Computed values

* Sm5Mg4N7S4 in P4/mmm: r2SCAN+rVV10 (remark: 4f moments left out) magnetic moment 0.0 Bohr magnetons per atom
* Gd-Ir-Al compound Gd6Ir2Al in Immm: r2SCAN magnetic moment 0.0 Bohr magnetons per atom